{"compound": "Cs2ReFBr5", "space_group": "I4mm, #107", "system": "neutral bromine vacancy (V(Br)) (site 1 of 2), 36-atom cell", "method": "hybrid DFT (HSE06)", "remark": "not the ground state; doubtful", "calculated widest gap near the Fermi level [eV]": 1.514}